DFT results

With r2SCAN+rVV10, we obtain for cubic Rb₃AuO(100) covered by orthorhombic SrBi₂Ta₂O₉(100) a shortest distance across of 2.18 Å.

Calculations on orthorhombic BaZnOS(010) covered by rutile-type IrO₂(110) with r2SCAN+rVV10 yield a shortest distance across of 2.38 Å and an interface dipole of 1.24 eV.

With r2SCAN+rVV10, we obtain for tetragonal Nd₂O₂Te(101) covered by tetragonal ZrH₂(101) a shortest distance across of 2.09 Å and an interface dipole of 2.06 eV.

Calculations on P63/mmc CrSb(10-10) on P-4m2 Si3Ge(210) [diamond structure (310)] with r2SCAN+rVV10 yield a shortest distance across of 2.55 Å and an interface dipole of 0.01 eV.

With r2SCAN+rVV10, we obtain for tetragonal BaWO₄(001) covered by P-Ti₃AlC(100) a shortest distance across of 1.87 Å and an interface dipole of 1.77 eV.

With r2SCAN+rVV10, we obtain for wolframite-type ZnWO₄(110) covered by fcc Cu(100) a shortest distance across of 1.94 Å and an interface dipole of -1.35 eV.

With r2SCAN+rVV10, we obtain for cubic Ba₂MgWO₆(110) covered by cubic MgPd(110) a shortest distance across of 1.99 Å and an interface dipole of 0.89 eV.

Calculations on trigonal Si₃N₄(101̄0) covered by hexagonal Nb₄AlC₃(0001) with r2SCAN+rVV10 yield a shortest distance across of 2.05 Å and an interface dipole of -1.46 eV.

With r2SCAN+rVV10, we obtain for trigonal CaMg₂N₂(0001) covered by H-phase Ti₂AlN(0001) a shortest distance across of 2.07 Å and an interface dipole of 3.74 eV.

With r2SCAN+rVV10, we obtain for tetragonal Ba₂PbO₄(001) covered by cubic PrH₂(110) a shortest distance across of 2.10 Å and an interface dipole of -0.38 eV.

Calculations on tetragonal CuGaSe₂(101) covered by inverse perovskite Ti₃InN(110) with r2SCAN+rVV10 yield a shortest distance across of 2.52 Å and an interface dipole of -1.13 eV.

With r2SCAN+rVV10, we obtain for SiO₂(101) [I4̄2d] covered by P-Ti₃AlC(111) a shortest distance across of 1.77 Å.

Calculations on chalcopyrite-type ZnSnSb₂(101) covered by trigonal Ta₂C(101̄0) with r2SCAN+rVV10 yield a shortest distance across of 2.03 Å and an interface dipole of -0.69 eV.

Calculations on cubic GaSb(110) covered by tetragonal Nb₃B₂(100) with r2SCAN+rVV10 yield a shortest distance across of 2.10 Å and an interface dipole of -0.31 eV.

Calculations on orthorhombic HfGeTe₄(010) covered by hexagonal Ho(0001) with r2SCAN+rVV10 yield a shortest distance across of 2.79 Å and an interface dipole of -0.80 eV.

With r2SCAN+rVV10, we obtain for monoclinic ZrSe₃(001) covered by hexagonal AuSn(0001) a shortest distance across of 2.79 Å.